Simulation summary

| Formula | Space group | Case | Method | Remark | Result |
|---|---|---|---|---|---|
| Ru | Fm3̄m, cubic | under a constant hydrostatic pressure of 8 GPa, in shear on (111) along [11-2], other stresses relaxed, stress and strain counted from the hydrostatic state | DFT (PBEsol) | not checked against measurements; in r2SCAN an instability sets in before the peak | ideal shear strength (first peak of the true stress) 26.1 GPa; engineering shear strain at the peak stress 21 % |
| InP | F4̄3m, cubic | periodically ordered alloy containing 1 Si_P per 8 P lattice sites, neutral In8P7Si cell of symmetry F-43m, in shear on (111) along [11-2], other stresses relaxed | DFT (PBEsol) | not checked against measurements; earlier instabilities weren't tested | ideal shear strength (first peak of the true stress) 3.70 GPa; engineering shear strain at the peak stress 33.5 %; change in the ideal shear strength from the pure host's -6.9 % |
| WC | P-6m2 | WC-type structure, in shear on (11-22) along [11-2-3], other stresses relaxed | RPBE | the same calculation in r2SCAN missed its lab check | ideal shear strength (first peak of the true stress) 53.5 GPa |
| Fe | Im3̄m, cubic | in shear on (123) along [-1-11], other stresses relaxed | RPBE | the same calculation in PBEsol missed its lab check; functionals differ widely for this metal | ideal shear strength (first peak of the true stress) 5.40 GPa |
| Si | Fd-3m | ordered alloy with Te on 1 of 16 Si sites, neutral Si15Te cell of symmetry R3m, in shear on (111) along [11-2], other stresses relaxed | RPBE | not checked against measurements; another distortion may set in much earlier; the structure may change to another form before the highest stress; the cell distorts with no load, and only one orientation of that was followed; a metastable form, as the cell has a lower one with no load; earlier instabilities weren't tested; the guest probably rearranges at a first, lower peak | ideal shear strength (a later, higher peak of the true stress) 6.10 GPa |